With r2SCAN shifted to the HSE06 gap, we obtain for PaSiO₄F (C2/m) a RI at 589 nm (along a) of 1.83, a refractive index n for 589 nm light polarised normal to (001) of 1.85 and a n_b(589 nm) of 1.85.
With DFT (r2SCAN), we obtain for VCrCoPt (Pmmm) a saturation magnetic polarisation J_s of 0.59 T and a Fermi-level spin polarization of -3 %.
With DFT (r2SCAN), we obtain for V₂MoFe (P4/mmm) an avg. Bader charge (V) of 0.72 e, an avg. Bader charge (Mo) of -0.71 e and an avg. Bader charge (Fe) of -0.73 e.
With DFT (r2SCAN), we obtain for RhHf₃S₆ (R-3) a mean atoms-in-molecules (AIM) basin volume for Rh of 15.6 Å³, a mean atoms-in-molecules (AIM) basin volume for Hf of 12.3 Å³ and a mean atoms-in-molecules (AIM) basin volume for S of 24.0 Å³.
Calculations on C6H15BaO13P3 (P-1) with r2SCAN+rVV10 yield a ratio of bulk modulus to shear modulus of 2.64, a longitudinal elastic wave velocity (v_l) of 4.33 km s⁻¹, a shear wave velocity of 2.17 km s⁻¹, a mean sound speed of 2.43 km s⁻¹, a T_Debye of 337 K and a minimum lattice thermal conductivity κ_min of 1.0 W/m-K.
Calculations on W₂RuIr₅ (Amm2) with DFT (r2SCAN) yield a real part of the dielectric function at 633 nm of 16 and an ε_2 at 633 nm of 33.
Calculations on NaSn₂IBr₄ (C2/m) with r2SCAN + spin-orbit coupling yield a VB spin splitting of 0.00 meV, a linear spin-splitting coefficient for holes of 0.00 eV Å, a conduction band spin-splitting energy of 0.00 meV and a SOC-induced spin-splitting parameter α (conduction band) of 0.00 eV Å.
Calculations on NaFeNbSe₃ (P2₁/m) with DFT (r2SCAN) yield an elastic tensor component C44 of 39.3 GPa, an elastic tensor component C55 of 24.4 GPa, an elastic tensor component C66 of 26.9 GPa, an elastic tensor component C15 of -0.2 GPa, an elastic tensor component C25 of 3.0 GPa and an elastic tensor component C35 of 21.5 GPa.
Calculations on Tl₃Bi(PO₄)₂ (P-3m1) with r2SCAN + spin-orbit coupling yield a band gap E_g including spin-orbit coupling (r2SCAN) of 3.50 eV.
With DFT (r2SCAN), we obtain for Sc₄Ga₃ (R-3) a formation energy from the elements of -0.58 eV per atom.
Calculations on BiZrS₂ (C2/c) with DFT (r2SCAN) yield a 400–700 nm absorption cross section per volume of a sphere in water in the small-particle limit of 24 μm²/μm³ and a 700–1350 nm absorption cross section per volume of a sphere in water in the small-particle limit of 11 μm²/μm³.
With DFT (r2SCAN), we obtain for Ba₂NiCuZn₆ (Fm-3m) a bare Drude plasma energy of 3.82 eV, a lowest-energy plasmon of 10.73 eV, a solar absorptance of an opaque sample of 47 %, a visible light transmission (VLT) through a 10 nm film of 16 % and an average interband ε₂ between 800 and 2500 nm of 13.